Experiment gives SrTcO3 (orthorhombic perovskite, Pnma) an ordered moment of 2.13 μB (for Tc, 4 K). r²SCAN gives SrTcO3 (I4/mcm) a largest atomic moment of 1.49 μB, a magnetisation of 0.00 T and a lead of parallel spins over the best other order of -369 meV per magnetic atom. r²SCAN gives KV3O6(SeO3)2 (Cm) a formation energy of -1.88 eV per atom. HSE gives YMg(CN2)N (R3m) a theoretical least direct gap of 4.65 eV. GGA-PBEsol predicts that Ba4Al6O13 (I-43m) (temperature: 300) has a lattice thermal conductivity along c at 300 K by the Boltzmann equation in PBEsol of 1.32 W/(m K). r²SCAN predicts that La3YN4 (I-43m) has a volume of 17.6 Å³ per atom. r²SCAN gives Cu2Pt4SiB2S10 (Pmna) a bulk modulus of 104 GPa. HSEsol gives TiPtSi (F-43m) a theoretical band gap of 1.68 eV. derived from HSE06, and from the Bethe-Salpeter equation (on r2SCAN's bands, from G0W0's gap), with any spin-orbit correction gives Dy2MgTiO6 (P21/c) (gap: G0W0) a photon energy of the first bright exciton, with its try's spin-orbit shift of 4.81 eV. r²SCAN gives RuAsSe (P21/c) (carriers: holes, per-atom: 0.1) a superconducting temperature with 0.1 holes per atom in r2SCAN of 10.1 K, a superconducting temperature by anisotropic theory with 0.1 holes per atom in r2SCAN of 10.8 K, an electron-phonon coupling λ with 0.1 holes per atom in r2SCAN of 0.89 and a logarithmic mean energy of the phonons that couple with 0.1 holes per atom in r2SCAN of 15.3 meV. r2SCAN+rVV10 predicts that the (0001) surface plane of ScMgAl2 (P3m1) has a surface energy of 0.98 J/m². GGA-PBEsol gives Zn5Ga (P-62m) a bulk modulus of 79 GPa. Boltzmann equation in r2SCAN predicts that BePd2S3 (I-4m2) (temperature: 300) has a mean lattice thermal conductivity in r2SCAN at 300 K of 40.0 W/(m K), a lattice thermal conductivity in its worst direction at 300 K by the Boltzmann equation in r2SCAN of 20.26 W/(m K), a ratio of the best direction's lattice thermal conductivity to the worst's at 300 K by the Boltzmann equation in r2SCAN of 2.46, a mean width of the phonons, as a share of their frequency, at 300 K by the Boltzmann equation in r2SCAN of 0.34 % and a share of the lattice thermal conductivity that is tunnelling between modes at 300 K by the Boltzmann equation in r2SCAN of 0.15 %. r²SCAN gives Sc3BeB5 (P-62m) a density of 3.44 g/cm³, an energy above competing phases of 59 meV/atom, a cohesive energy of 5.91 eV/atom and a states at Fermi level of 0.29 per eV per atom. r²SCAN predicts that SiTe2 (Pna21) has a bulk modulus of 17 GPa. isotropic Eliashberg theory in r2SCAN predicts that Sc4GeS3 (I4/mmm) has a superconducting temperature by isotropic Eliashberg theory in r2SCAN, with any correction for spin-orbit coupling of 0.0 K. r²SCAN gives the (210) surface plane of TmPdSn (Pnma) a work function of 3.73 eV. r²SCAN gives Ca6HfO8 (Fm-3m) a shear modulus of 74 GPa and a Young's modulus of 181 GPa. rev-vdW-DF2 gives Ca4O3 (R-3m) a magnetic moment of 0.00 μB per atom. Meep, on r2SCAN+rVV10 gives Rb2NaIn3Te6 (Ibam) (gap: own, wavelength: 248, period: 100, width: 30, height: 150) a wire-grid extinction ratio at 248 nm of 41.1 dB and a wire-grid transmittance at 248 nm of 42 %. r2SCAN+U gives LaCu2CmO4 (R-3m) a volume of 17.5 Å³ per atom. r²SCAN gives LiY3S4 (Pm-3m) a shear modulus of 55 GPa and a Young's modulus of 136 GPa. r2SCAN+rVV10 gives KMn2HTe2 (Pmmn) a largest atomic moment of 3.49 μB, a magnetisation of 0.00 T and a lead of parallel spins over the best other order of -174 meV per magnetic atom. r²SCAN predicts that SnGeO4 (Cmmm) (temperature: 300) has a lattice thermal conductivity along c at 300 K by the Boltzmann equation in r2SCAN of 37.63 W/(m K). r2SCAN+rVV10 predicts that TlSbSiO5 (R-3) has a bulk modulus of 47 GPa.